With r2SCAN, we obtain for zinc at the coincidence-lattice interface of iridium (111) with the nitrogen-terminated (111) face of TiN (solute coverage 1 atom per 1.02 nm², 16:13 coincidence cell, 13.9° rotation, TiN strained 0.8% and 0.8%) (remark: not checked against measurements; an idealized interface, with no sites tried inside the TiN) an E_seg^FS, solute from a bulk substitutional site in Ir to the Ir fracture surface (negative = binding) of -2.25 eV. Calculations on niobium solute at the Σ11[1-10](113) symmetrical tilt grain boundary in face-centered cubic iridium (solute concentration at the boundary of 1 atom/0.86 nm²) with r2SCAN (remark: not checked against measurements) yield a surface binding energy of the solute relative to a substitutional site in bulk Ir, negative for binding, at the most stable site on either fracture surface of -0.02 eV.